Compound, Symmetry, System, Method, Remark, Result
monoclinic HfO2, P21/c, "vacancy-vacancy pair (V_Hf–V_O), -2 charge state, on the oxygen site with 3 hafnium neighbors between 2.04 and 2.14 Å", r2SCAN meta-GGA, -, net Bader charge of one oxygen atom located 4.1 Å from the centre of the defect -1.36 e; net Bader charge of one hafnium atom located 4.3 Å from the centre of the defect 2.65 e
Hf0.5Zr0.5O2 in the polar orthorhombic Pca2_1 phase, -, "(111) film, +3% biaxial strain, one Hf16Zr16O64 SQS, lowest-barrier unconstrained switching path found, 32 f.u.", HSE06 on r2SCAN+rVV10 geometries, -, calculated energy band gap (at the transition state) 5.79 eV
amorphous gallium zinc oxide with an atomic Ga:Zn ratio of 5:1, -, "O atom (bonded to 2 Ga and 1 Zn at 1.83 to 2.04 Å), defect-free quenched configuration #2", r2SCAN meta-GGA, "such values missed their lab check; a learned potential made the glass; the sign means little, as η is near 1", ¹⁷O quadrupole coupling constant (C_Q) -4.87 MHz; quadrupolar asymmetry 0.94
ferroelectric orthorhombic ZrO2, -, Ni on the Zr site (Ni_Zr), HSE06 hybrid DFT, less sure for a partly filled d or f shell; a charge may not be stable; the host's gap may be too narrow; this method missed its lab check, (3−/4−) defect level above the top of the valence band 5.42 eV; (3−/4−) defect level below the bottom of the conduction band 0.11 eV
diamond cubic Si, Fd-3m, "Fe interstitial (Fe_i), 1×10^20 uncharged defects per cm³, each with 2 unpaired electrons", r2SCAN + T-matrix and Boltzmann transport, this method missed its lab check; leaves out scattering by the defect's spin or reorientation, κ_lat at 300 K with defect-induced IFC changes alone (defect mass set to zero) 140 W/m·K
"Li and Hf co-doped wurtzite AlN (2.08% and 4.17% of cation sites, respectively)", -, "no applied stress, one SQS realization with cell contents Al45Hf2LiN48", r2SCAN+rVV10, -, mean Born effective charge of aluminum at right angles to the c axis 2.55 e; mean Born effective charge of aluminum parallel to the c axis 2.71 e; mean Born effective charge of hafnium at right angles to the c axis 3.42 e; mean Born effective charge of hafnium parallel to the c axis 3.93 e; mean Born effective charge of lithium at right angles to the c axis 0.90 e; mean Born effective charge of lithium parallel to the c axis 0.97 e
"SF6(ads) on TiN(111) with NH termination, one NH on every next nitrogen lattice site", -, molecularly adsorbed at 1.08 per nm², r2SCAN+rVV10, "not checked against measurements; an idealized termination; at best metastable, as a reacted form is lower in r2SCAN+rVV10", "adsorption energy, negative when adsorption is favourable -0.27 eV"
the aqueous oxidation of the Si-Si bond of SiH2-SiH2 in the ring SiH2(SiH2)3 (a cluster model of amorphous silicon) by peracetic acid, -, "3 further explicit waters, etchant at 1 mol/L, multistep oxidation", ωB97M-V/SMD//B3LYP-D4, this method missed its lab check; the change with temperature is unreliable, Δ‡G at 80 °C (greatest increase from the reactants or any preceding local minimum) 103.6 kJ/mol; log10 of the per-bond transition state theory rate in s⁻¹ at 80 °C in 1 M etchant -2.5
rutile SnO2, P42/mnm, "vacancy of Sn, charge -3, spin 1/2, about C1 symmetry, nucleus: Sn with 6 O at 2.04 to 2.08 Å, 3.97 Å from the atom with the most spin", HSE06 hybrid DFT, the isotropic part lacks core polarization, isotropic ¹¹⁹Sn hyperfine coupling constant A_iso 20.9 MHz; ¹¹⁹Sn dipolar hyperfine coupling T (A∥ = a_iso + 2T) -0.32 MHz
interstitial F in amorphous In-Ga-Zn oxide (In:Ga:Zn = 1:3:6), -, "at a site where it rests at charge -1 as a fluoride ion, with F bonded to Zn at 2.00 Å, Zn at 2.14 Å, Zn at 2.30 Å, Fermi level at the conduction band minimum, against ½F2", HISS, a learned potential made the glass; not checked against measurements; one site in one model, charged-state formation energy (q = -1) -4.10 eV
the gas-phase reaction AlH2(NHtBu) → AlH2(NH2) + Me2C=CH2, -, -, transition-state theory on CCSD(T)//PBE0-D3(BJ), not checked against measurements, log10(k∞/s⁻¹) at 200 °C -21.6; log10(k∞/s⁻¹) at 300 °C -15.4; log10(k∞/s⁻¹) at 400 °C -11.1
the reaction Mo(PF3)6(g) + 9 CH3OH(g) → Mo(s) + 9 CO(g) + 6 PH3(g) + 18 HF(g), -, -, RPBE//rev-vdW-DF2, "this method missed its lab check, putting depositions too far uphill", reaction energy (electronic) 20.81 eV; reaction Gibbs energy at 200 °C with all gaseous species at partial pressures of 1 bar 1.82 eV; reaction Gibbs energy at 300 °C with all gaseous species at partial pressures of 1 bar -1.54 eV; reaction Gibbs energy at 400 °C with all gaseous species at partial pressures of 1 bar -4.90 eV
Si(nPr)(OMe)3 adsorbed on amorphous SiO2 with 4.1 OH per nm², -, molecularly adsorbed at 0.69 per nm², rev-vdW-DF2//r2SCAN+rVV10, "the same calculation in r2SCAN+rVV10 missed its lab check; one small patch, and a learned potential made the glass; the surface is metastable, as it has a lower form", "adsorption energy, negative when adsorption is favourable -1.36 eV"
zinc blende GaP, F-43m, As on the Ga site (As_Ga), r2SCAN with HSE06 band edges, such peaks were too low in GaN, "free-to-bound emission peak (radiative electron capture, initial q = +1) 0.91 eV"
atomic I adsorbate/tetragonal WSi2(112) (Si-terminated), -, -, optB88-vdW//rev-vdW-DF2, the same calculation in rev-vdW-DF2 missed its lab check, "surface binding energy of the adsorbate, E_b (negative if bound) -2.76 eV; formation energy w.r.t. HI(g) + H2(g) -1.68 eV"
clean Cu(111), -, "tetrakis(ethylmethylamido)hafnium adsorbed on a full inhibitor layer of pyridine (bound by pyridine → C5H4N* + ½ H2; 4.7 per nm²), A = 1.48 nm² per cell", r2SCAN+rVV10, not checked against measurements, molecular adsorption energy (negative if bound) -0.74 eV